PBEsol gives Nb2WGe2 (space group P4/mbm) a Debye temperature from elastic wave velocities of 412.9 K.
r²SCAN predicts that Rh8Ni6SnGe (space group Cmmm) (remark: doubtful) has a Debye temperature from elastic wave velocities of 375.8 K.
PBEsol gives InTaO3 (space group C2/m) a Debye temperature from elastic wave velocities of 185.7 K.
PET-MAD-S 1.6 (machine-learned potential) predicts that Be3ZnTe3S (space group R3m) has a Debye temperature from elastic wave velocities of 336.0 K.
PBEsol predicts that Sc2HfCu (space group P4/mmm) has a Debye temperature from elastic wave velocities of 306.8 K.
SevenNet-l3i5 (machine-learned potential) gives Nb12SeS3 (space group Fm-3) a Debye temperature from elastic wave velocities of 333.6 K.
PET-OMAD-S (machine-learned potential) predicts that ScTi2NbC4 (space group Imma) has a Debye temperature from elastic wave velocities of 804.1 K.
PBEsol predicts that BeCd4S5 (space group I-4) has a Debye temperature from elastic wave velocities of 265.2 K.